First-principles data

We ran r²SCAN on ordered Sn0.5Si0.5O2 (P321) and found that its electron effective mass m* is 0.69 m₀.
We ran GGA-PBEsol on Ca1 Li2 Si1 Te4 (I-42m) and found that its electron effective mass m* is 0.30 m₀.
When C3H3N7S3 (P-1) (at 4.5 GPa) is calculated with rVV10 (remark: doubtful: the gap is so narrow that the bands may be inverted), the electron effective mass m* is 0.79 m₀.
We ran GGA-PBEsol on As1 Li2 S4 Tl1 (I-42m) (remark: doubtful: two programs disagree under PBEsol) and found that its electron effective mass m* is 1.44 m₀.
We ran r²SCAN on Ba1 Ca5 O8 Zr1 (Immm) (lattice parameters set to BaSr5ZrO8 values) and found that its electron effective mass m* is 0.48 m₀.
We ran r²SCAN on θ-Al2O3 (C2/m) (+3.6% uniaxial strain along [100]) and found that its electron effective mass m* is 0.39 m₀.
When KLiCd3O4 (Cm) (on the lattice of KLiZn3O4) is calculated with GGA-PBEsol, the electron effective mass m* is 0.25 m₀.
We ran LDA on Mg1 Pb3 S4 (C2/m) (+2% (001) biaxial strain) and found that its electron effective mass m* is 0.26 m₀.